Simulation summary

NbSi [P2$_1$3] by PBEsol+DMFT => maximum long-time d-shell magnetic moment in the paramagnetic phase 0.098 Bohr magnetons, maximum instantaneous local moment of a d shell 1.723 Bohr magnetons, ratio of the quasiparticle effective mass to the band mass 1.077
BMo$_4$Si(101) surface [P4/mcc], thickness t = 3.7 Å by r2SCAN+SOC => work function Φ 4.1 eV
AlAsSiS, Ga substituting for Al in a sheet, 1 in 12 by r2SCAN+D3(BJ)-ATM => calculated largest E$_g$ near the Fermi energy 2.158 eV, calculated energy of the lowest unoccupied state relative to the highest occupied state 2.158 eV
Te$_4$Ti$_5$ [I4/m], S at the Te position, substitution level 1/12 by r2SCAN+rVV10 (remark: doubtful: it includes the strain energy of another functional's geometry) => substitution energy -1.3 eV